r²SCAN+rVV10 run on Mg2Pb2As3P in #5 finished: modulus of elasticity in shear = 21 GPa, modulus of elasticity = 56 GPa